DFT (LDA) run on ordered Hf0.2Zr0.4Ti0.4N in R-3m, -0.8% biaxial strain in the (0001) plane finished: density of states within about 0.2 eV of the Fermi energy = 0.373 states/eV per atom
vdW-DF2 run on In4Au in Ccce, -1% biaxial strain in the (010) plane finished: density of states within about 0.2 eV of the Fermi energy = 0.498 states/eV per atom, direction-averaged in-plane stress σip (positive for tension) = -0.386 GPa
DFT-PBEsol run on CoSc3B2C2 in Imm2, -1% biaxial strain in the (010) plane finished: density of states within about 0.2 eV of the Fermi energy = 0.642 states/eV per atom, strain energy per atom = 1.889 meV per atom, direction-averaged in-plane stress σip (positive for tension) = -2.653 GPa
DFT-PBEsol run on Ta3C2 in P63/mmc finished: density of states within about 0.2 eV of the Fermi energy = 0.576 states/eV per atom
GFN1-xTB (tight binding) run on MoPtS4 in P-6m2 (remark: doubtful: it relaxed to a cell whose proportions differ from the given one's by over 8%) finished: density of states within about 0.2 eV of the Fermi energy = 0.555 states/eV per atom
DFT-PBEsol run on Pd in Fm-3m finished: density of states within about 0.2 eV of the Fermi energy = 2.130 states/eV per atom, average vF = 2.939 10⁵ m/s, modulus of rigidity (Hill average) = 54.03 GPa, E_VRH = 149.1 GPa, C11 = 248.2 GPa, C12 = 185.3 GPa [experimental value: shear modulus = 44.1 GPa (polycrystal, 293 K), Young's modulus = 112 GPa, C11 = 224 GPa (single crystal, 298 K), C12 = 176 GPa (cubic, single crystal, 298 K, adiabatic)]
PBE+U run on Be3CuO4 in Amm2 finished: density of states within about 0.2 eV of the Fermi energy = 0.099 states/eV per atom, spin polarisation near the Fermi level = -77.96 %, highest spin magnetic moment among all atomic sites = 0.609 Bohr magnetons
DFT-PBE run on Cu2HfSc in P4/mmm, +1% uniaxial strain along [100], other dimensions held finished: density of states within about 0.2 eV of the Fermi energy = 1.152 states/eV per atom, strain energy per atom = 0.721 meV per atom, uniaxial stress (tension positive) = 1.235 GPa